DFT results

DFT (LDA) gives a sheet of TaMoSe2S2 (space group Cm) (2 layers) a density of states within about 0.2 eV of the Fermi level of 0.532 states/eV per atom.

DFT-PBE predicts that a (001) film of MgO (about 8 Å thick, with Cu for the outermost Mg) has a density of states within about 0.2 eV of the Fermi level of 0.513 states/eV per atom.

DFT-PBEsol predicts that the (100) surface of HfNi2Si2 (space group I4/mmm) (9.3 Å film) has a density of states within about 0.2 eV of the Fermi level of 0.700 states/eV per atom.

DFT-PBE gives the (10-11) surface of RuIr (space group P-3m1) (9.1 Å film) a density of states within about 0.2 eV of the Fermi level of 1.255 states/eV per atom.

DFT-PBEsol predicts that a (10-11)-oriented AlB2-type scandium diboride surface (space group P6/mmm, no. 191) (10.7 Å film) has a density of states within about 0.2 eV of the Fermi level of 0.350 states/eV per atom.

DFT-PBE predicts that a (001) slab of Zr2Ag intermetallic (space group I4/mmm, no. 139) (11.9 Å film) has a density of states within about 0.2 eV of the Fermi level of 1.294 states/eV per atom.

SCAN gives a (001)-oriented slab of MoPt2 intermetallic (about 12 Å thick, with Ag for the outermost Pt) a density of states within about 0.2 eV of the Fermi level of 0.708 states/eV per atom.

DFT-PBE predicts that β-tin-type indium antimonide (space group I-4m2, no. 119) has a density of states within about 0.2 eV of the Fermi level of 0.406 states/eV per atom and a mean Fermi velocity of 11.97 10⁵ m/s.

DFT-PBE gives IrPt (space group Pmmn) a density of states within about 0.2 eV of the Fermi level of 1.113 states/eV per atom and a mean Fermi velocity of 3.980 10⁵ m/s.

DFT-PBEsol predicts that PdNi intermetallic (space group R-3m, no. 166) has a density of states within about 0.2 eV of the Fermi level of 1.593 states/eV per atom, a mean Fermi velocity of 2.916 10⁵ m/s, a spin polarisation near the Fermi level of -76.20 % and a largest spin moment on one atom of 0.803 μB.

DFT-PBEsol gives InBi (indium bismuthide) (space group P4/nmm, no. 129) a density of states within about 0.2 eV of the Fermi level of 0.274 states/eV per atom.

DFT-PBEsol predicts that a (11-20)-oriented Lu2PBi surface (space group R-3m, no. 166) (8.0 Å film) has a density of states within about 0.2 eV of the Fermi level of 0.303 states/eV per atom.

DFT-PBEsol predicts that a (101) slab of CuO (cupric oxide) (space group P42/mmc, no. 131) (5.0 Å film) has a density of states within about 0.2 eV of the Fermi level of 0.629 states/eV per atom.

DFT-PBE predicts that a sheet of HfZrSe2Te2 (space group C2/m) (2 layers) has a density of states within about 0.2 eV of the Fermi level of 0.191 states/eV per atom.

DFT-r2SCAN gives a 2D sheet of 1T-titanium diselenide (space group P-3m1, no. 164) (2 layers) a density of states within about 0.2 eV of the Fermi level of 0.225 states/eV per atom.

optB88-vdW gives the (001) surface of Ta3Ge4Si2 (space group C2) (20.0 Å film) a density of states within about 0.2 eV of the Fermi level of 0.546 states/eV per atom.

WC predicts that rhodium silicide (Rh3Si2) (space group P-3m1, no. 164) has a density of states within about 0.2 eV of the Fermi level of 0.237 states/eV per atom.

DFT (LDA) predicts that a (001) slab of Ta2V intermetallic (space group Fmmm, no. 69) (6.6 Å film) has a density of states within about 0.2 eV of the Fermi level of 1.288 states/eV per atom.

DFT-PBE predicts that a (111) slab of Cu3Ni intermetallic (space group Pm-3m, no. 221) (4.1 Å film) has a density of states within about 0.2 eV of the Fermi level of 0.648 states/eV per atom.

DFT-PBEsol predicts that the (110) surface of TaReSi4 (space group C2/m) (9.0 Å film) has a density of states within about 0.2 eV of the Fermi level of 0.420 states/eV per atom.

DFT-PBE gives a (001)-oriented slab of MnB (manganese monoboride) (about 8 Å thick, with Fe for the outermost Mn) a density of states within about 0.2 eV of the Fermi level of 0.646 states/eV per atom, a spin polarisation near the Fermi level of 11.88 % and a largest spin moment on one atom of 2.066 μB.

rev-vdW-DF2 gives a sheet of Fe2AsI (space group P4mm) (1 layer) a density of states within about 0.2 eV of the Fermi level of 0.687 states/eV per atom, a spin polarisation near the Fermi level of 17.86 % and a largest spin moment on one atom of 2.329 μB.

DFT-PBEsol predicts that a (100)-oriented CaC2-type yttrium dicarbide surface (7.2 Å film) has a density of states within about 0.2 eV of the Fermi level of 0.335 states/eV per atom.

DFT (LDA) predicts that a (11-20) film of NbN (about 9 Å thick, with Zr for the outermost Nb) has a density of states within about 0.2 eV of the Fermi level of 0.550 states/eV per atom.